With LDA, we obtain for 2H-silicon carbide (#186) (input structure: wurtzite (B4)) an energy per atom referenced to the P63mc structure of 3.29 meV/atom.